Computed values

Within RPBE, Ru at the Σ3 (112) symmetric tilt boundary with a [1-10] tilt axis in fcc copper (areal solute density 1.6 atoms/nm²) (remark: the same calculation in r2SCAN missed its lab check) is found to have a ΔE_seg of the lowest-energy segregation site vs. the most stable bulk Cu site (negative = favourable) of -0.03 eV.